First-principles data

SevenNet-l3i5 (machine-learned potential) run on YGe3 (space group Cmcm), at 4 GPa finished: volume = 20.0 Å³ per atom
PBEsol run on murdochite-type Mg6MnO8 (remark: without LO-TO splitting) finished: top optical phonon = 610 cm⁻¹